With PBEsol on r2SCAN geometries, we obtain for Ti vacancy migration in B2Ti in P6/mmm, #191 (diffusion of a constituent element) (remark: not checked against measurements; activation energies built on it missed their lab check) a migration energy in the (001) plane of 6.20 eV and an upper bound on the migration barrier for three-dimensional diffusion of 8.74 eV.
Calculations on the reaction BuSH → SBu* + H* (by S-H scission, opening one of the surface's Si-Si bonds; BuSH = butanethiol) on Si(100)-2×1 fully covered by H–Si–Si–OH dimers with the same orientation along the row (A = 1.18 nm² per cell) with r2SCAN+rVV10 (remark: this method missed its lab check on barriers) yield an activation barrier from the adsorbed state of 1.58 eV and an E_TS − E(separated reactants) of 0.93 eV.
Calculations on Be on the In site in bixbyite In2O3 (In site with C2 symmetry, charge state -1, Be relaxed off-site) with DFT (r2SCAN) yield a Be displacement from the ideal lattice site of 0.82 Å.
Calculations on Ru diffusing by the vacancy mechanism in CoSi2 in Fm-3m, #225 (substitutional on the Co site, paired with a Co vacancy, chemical potentials limited by the elemental phases or spontaneous vacancy formation, competing compounds neglected) with DFT (r2SCAN) (remark: this method missed its lab check; an upper bound; diffusion in real samples may be far faster) yield a diffusion activation energy at the equilibrium vacancy concentration under Co-rich conditions of 4.20 eV and a diffusion activation energy at the equilibrium vacancy concentration under Si-rich conditions of 2.97 eV.
With DFT (r2SCAN), we obtain for Te on the O site in baddeleyite-type HfO2 (oxygen site having 3 hafnium neighbours, mean distance 2.08 Å, excess of spin-up over spin-down worth 1 μB at charge +3 and 0 μB at charge +2, charge +3 relaxed to a metastable form) (remark: it has rearranged away from the named sites; one charge is never the lowest (negative U); such energies were too low in their lab check) a vertical optical emission energy, conduction band to defect, charge +3 before capture of 2.47 eV and a vertical photoionisation energy for electron release from charge state +2 of 4.28 eV.
With detailed balance with unit sticking on optB88-vdW//rev-vdW-DF2, we obtain for SiI2* on Co/Si-terminated CoSi(100) (remark: the same calculation in rev-vdW-DF2 missed its lab check on binding energies; some starts fell apart, so it may be short-lived) a log10 of the desorption rate constant in s⁻¹ at 200 °C of -18.2, a log10 of the desorption rate constant in s⁻¹ at 300 °C of -12.1 and a log10 of the desorption rate constant in s⁻¹ at 400 °C of -7.8.
Calculations on the reaction RuO4 → RuO3* + O* at a full inhibitor layer of butylamine (bound by BuNH2 → C4H10N* + ½ H2; 6.1 per nm²), less one molecule per cell, on clean (111) facet of Cu (A = 1.48 nm² per cell) with optB88-vdW//r2SCAN+rVV10 (remark: not checked against measurements) yield an adsorbed-product state energy with respect to the isolated reactants of -2.11 eV.
With r2SCAN+rVV10, we obtain for the etch step *NH + HBr(g) → Br (on 1 Si) + *NH-H (HBr splitting its H-Br bond; once the site has reacted with 1 HBr) on unpassivated β-Si3N4 (0001) surface (simulation cell of 1.50 nm²) (remark: the surface is metastable, as it has a lower form) a N-H distance at the transition state (a bond that the reaction forms) of 2.07 Å, a scissile Br–H bond length in the transition structure of 1.47 Å and a lower limit on the imaginary-mode frequency ν_i at the saddle point of 523 cm⁻¹.
With PBE0-D3(BJ)//ωB97X-D3(BJ), we obtain for the gas-phase ion-pair formation e⁻ + W(NH3) → W⁻ + NH3⁺ + e⁻ (remark: not checked against measurements) a 0 K thermochemical limit for the reaction of 10.02 eV.
With hybrid DFT (HSE06), we obtain for an O vacancy with extra NH, near the a-Al2O3/a-InGaZnO4 interface (at a depth of 0.2 Å in amorphous InGaZnO4 from interface 1) (remark: one site in one model; the passivant doesn't stay bonded at the defect; this method missed its lab check) an a_iso (14N, atom with the most spin, q = +4) of 20.3 MHz.
With HSE06 on r2SCAN geometries, we obtain for an O atom (bonded to 1 Ga and 3 Zn; 3.37 Å from the defect) at interstitial H (charge -1; as a hydroxyl; nearest metals Ga at 2.4 Å, Zn at 2.6 Å, In at 2.9 Å, Zn at 3.0 Å and Zn at 3.0 Å) in amorphous oxide with a metal composition of In:Ga:Zn = 1:3:2 (remark: such values missed their lab check; a learned potential made the glass; metals trap two of the electrons, and in HSE06 such forms are almost never as stable as charge +1; includes a lasting rearrangement of the glass; the sign means little, as η is near 1) a ¹⁷O NMR quadrupolar coupling parameter C_Q of -3.67 MHz.
With rev-vdW-DF2, we obtain for C2H5* dissociation to CH3CH* + H* at the (110) surface of molybdenum (remark: this method missed its lab check) an E_TS − E_IS, with the adsorbed reactant as initial state of 0.59 eV.